Ba6 Hf1 Mn1 Mo2 O18 Zn2 in Immm
functional: r2SCAN+U
reaction free energy of the OH* → O* step: 2.06 eV
OH adsorption free energy: 2.34 eV
unsigned offset of the step free energy ΔG(OH → O) from 1.6 eV: 0.46 eV

brannerite-type manganese metavanadate
functional: r2SCAN+U
reaction free energy of the OH* → O* step: 2.11 eV
OH adsorption free energy: 1.49 eV